transition-state theory on rev-vdW-DF2//r2SCAN+rVV10 gives HfI4 adsorbed on amorphous HfO2 film surface with an areal OH density of 6.7/nm² (1.19 nm² cell) (remark: not checked against measurements; one patch of a glass that a learned potential made) a Arrhenius activation energy of molecular desorption (250 °C) of 2.28 eV, a log10 of the rate constant of molecular desorption in s⁻¹ (150 °C) of -9.0, a log10 of the rate constant of molecular desorption in s⁻¹ (250 °C) of -3.8, a log10 of the rate constant of molecular desorption in s⁻¹ (350 °C) of -0.3 and a log10 of the rate constant of molecular desorption in s⁻¹ (450 °C) of 2.3. optB88-vdW//rev-vdW-DF2 predicts that the reaction Al(Me-amd)(CH3)* → Al(CH3)* + Me-amd* on Al/Ir-terminated IrAl(110) (Me-amd: N,N'-dimethylacetamidinate) (remark: the same calculation in rev-vdW-DF2 missed its lab check; the saddle has no imaginary mode on a rigid slab) has an activation barrier from the adsorbed reactant of 0.36 eV. r2SCAN+rVV10 gives ZrO2 with the monoclinic P21/c structure, Mg acceptors on 3.12% of the cation sublattice, O-site vacancies (1.56%) providing charge compensation (clamped to the polar phase's (111) plane at -1% biaxial strain, in its own lowest orientation, one quasi-random Zr31MgO63 cell) (remark: the monoclinic phase is strongly distorted) an effective coordination number of Mg of 4.8, a mean bond length of Mg of 2.075 Å, an effective coordination number of Zr of 6.3, a mean bond length of Zr of 2.130 Å, an effective coordination number of O of 3.2 and a mean bond length of O of 2.132 Å. ωB97X-D3(BJ) predicts that gaseous NHF2⁺ (doublet, cation of: difluoroamine) has a N-H distance of 1.043 Å, a N-F distance (center to ligand) of 1.273 Å, a F-N-F angle of 114 degrees and a F-N-H angle of 118 degrees. PBEsol (partly with r2SCAN force constants) + T-matrix and Boltzmann transport gives Fe on In's site in bixbyite In2O3 (space group Ia-3) (S6-symmetric In site, neutral, 5 unpaired electrons) (remark: the same calculation in r2SCAN missed its lab check; leaves out scattering by the defect's spin or reorientation) a lattice thermal conductivity at 300 K (1e17 defects/cm³) of 12.8 W/(m K), a lattice thermal conductivity at 300 K (1e18 defects/cm³) of 12.8 W/(m K), a lattice thermal conductivity at 300 K (1e19 defects/cm³) of 12.8 W/(m K), a lattice thermal conductivity at 300 K (1e20 defects/cm³) of 12.4 W/(m K) and a lattice thermal conductivity at 300 K (1e21 defects/cm³) of 10.4 W/(m K). harmonic transition-state theory on optB88-vdW//rev-vdW-DF2 predicts that the reaction SiI2CH2CHCH2* → CH2CHCH2* + SiI2* on Si-terminated NiSi2(111) (remark: the same calculation in rev-vdW-DF2 missed its lab check on barriers; a reactant or product has no intact minimum; further bonds break past the saddle) has a log10 of the forward rate constant in s⁻¹ (200 °C) of 3.5, a log10 of the forward rate constant in s⁻¹ (300 °C) of 5.5 and a log10 of the forward rate constant in s⁻¹ (400 °C) of 6.8. transition-state theory on r2SCAN+rVV10 gives a single Ir adatom at a B-type step on Ir(111) with 50% Cu in the edge row, at every other site (remark: this method missed its lab check on barriers; the adatom is metastable, as it's lower once it enters or rearranges the surface; the added element's arrangement is assumed) a rate per path of hopping on the terrace (25 °C) of 98000 s⁻¹, a rate per path of hopping on the terrace (100 °C) of 3e+06 s⁻¹, a rate per path of hopping on the terrace (250 °C) of 1.5e+08 s⁻¹ and a rate per path of hopping on the terrace (400 °C) of 1.3e+09 s⁻¹. RPBE//r2SCAN+rVV10 gives the reaction BuSH → SBu* + H* (by S-H scission; BuSH = butanethiol) on bare Cu(100) slab (1.01 nm² cell) (remark: not checked against measurements) a reaction energy (from the separated reactants to the adsorbed products, with the surface annealed) of -0.73 eV.